Calculated properties

Calculations on BaGaGe in P63/mmc with LAK yield a density of electronic states g(E) within roughly 0.4 eV on either side of the Fermi level of 0.412 states/eV per atom.